At the r2SCAN level, a Se dopant on an I site (SeI) (4-fold site) in ordered Rb0.6Li0.4I (Immm) (1-in-25 replacement) shows a net spin magnetization integrated over the cell of 1 Bohr magnetons and a maximum local spin moment of 0.487 Bohr magnetons. According to rev-vdW-DF2, BeSe8 (P1) (far pair) has a cell parameter along the b axis of 6.692 Å, a unit-cell parameter c of 9.903 Å and a shortest Be–Be distance of 3.638 Å. At the PBEsol level, W2MoGe3Si3 (I4mm) shows a minimum optical phonon frequency ω_min at the Γ point (imaginary modes negative) of 100.8 cm^-1. At the PBEsol+DMFT level, a thin film exposing the (001) face of DyTiGe (thickness ≈ 8 Å) (remark: 4f levels left out) shows a calculated E_gap of 0.00 eV.